Computed values

When SnTe3O8 [Ia-3] is calculated with r2SCAN meta-GGA, the bulk modulus B is 33 GPa.
We ran r2SCAN meta-GGA on a dilute P solute in ScHf2N2 [Immm] and found that its dissolution energy of phosphorus is -1.36 eV, its enthalpy of solution of P at saturation is 1.79 eV and its ΔV per P atom is 13.1 Å3.
We ran HSE06 hybrid DFT on BaCa2Ti2O7 [I4/mmm] and found that its calculated band gap E_g is 3.25 eV.
When a dilute Mg impurity in ordered Ta0.25Nb0.75C [Cmmm] is calculated with r2SCAN meta-GGA, the dissolution energy of magnesium is 0.19 eV, the enthalpy of solution of Mg at saturation is 0.19 eV and the ΔV per Mg atom is -0.2 Å3.
When Hf2GaSb3 [P-4m2] is calculated with r²SCAN+rVV10, the surface energy for the energetically favored orientation and termination is 0.98 J/m^2 and the work function of the most stable termination of the lowest-energy surface is 4.67 eV.
When the La20Ag3AuS32 (102) surface [I-4] is calculated with r2SCAN meta-GGA, the surface energy σ is 0.64 J/m^2.
When Zn2Mn2Nb2O9 [P-3c1] is calculated with r2SCAN meta-GGA, the surface energy weighted by Wulff facet area fractions is 0.85 J/m^2, the percentage area of the main crystallographic form in the equilibrium habit is 37 %, the Wulff shape flatness is 1.31, the elongation of the Wulff shape is 1, the sphericity (Wulff construction) is 0.89 and the energy of formation of a 5 nm nanocrystal is -2.229 eV per atom.
We ran r2SCAN meta-GGA on ScSbSe [P4/nmm] and found that its formation energy is -1.18 eV per atom.
We ran r2SCAN meta-GGA on TiTa2B2 [P4/mbm] and found that its surface energy for the energetically favored orientation and termination is 2.65 J/m^2.
When a neutral vacancy on the Cu sublattice in Na2CuP [Cmcm] is calculated with r2SCAN meta-GGA, the net magnetic moment of the vacancy supercell relative to the pristine supercell is 0.96 μB.
We ran DFT-LDA on the Ti2Si (321) surface [I4/mcm] and found that its surface energy σ is 2.70 J/m^2.
When cubic Mg2Si is calculated with HSE06 hybrid DFT, the magnetization M is 0.00 μB/atom.